Calculations on orthorhombic intermetallic La$_{2}$Rh$_{2}$Ga (No. 64) with r2SCAN meta-GGA yield a V$_{zz}$ at the Ga nucleus of 8.69 ×10²¹ V/m², an asymmetry parameter η of the Ga EFG tensor of 0.72, a Ga quadrupolar coupling constant C$_{Q}$ (absolute value) of 35.9 MHz and a frequency of the uppermost Ga NQR line of 19.5 MHz.